DFT results

Compound & System & Functional & Remark & Si 2p3/2 core-level binding energy (CLBE, from the surface's pre-adsorption vacuum level, aligned to one measured peak) [eV] & Si 2p3/2 BE shift from the substrate signal [eV] & Initial-state Si 2p3/2 chemical shift referenced to the substrate signal [eV] & Si 2p3/2 final-state shift vs. the substrate line [eV] \\
\hline
(NH2 + H)/Si(100)-(2×1) (one pair per dimer, all NH2 on one side of the row) & surface Si atom (bonded to H and 2 Si, and to F of the adsorbate; 1.6 Å below the adsorbate-free surface's top heavy atom) beside reacted SF6 (split into F4S (with no bond to the surface) and 2 × F (on Si)), at a coverage of 0.85/nm² & r2SCAN ΔSCF on r2SCAN+rVV10 geometries & its lab check passed, but had no case like this; other products may be lower & 104.68 & 1.44 & 0.80 & 0.64 \\
pristine (10-10) facet of β-phase Si3N4 & Si atom (in Cl2Si; bonded to 2 Cl, and to 2 N of the surface) of reacted SiCl4 (split into Cl2Si (on N) and 2 × Cl (on Si)), at a coverage of 0.76/nm² & r2SCAN ΔSCF on r2SCAN+rVV10 geometries & its lab check passed, but had no case like this; other products may be lower & 108.52 & 1.13 & 1.08 & 0.05 \\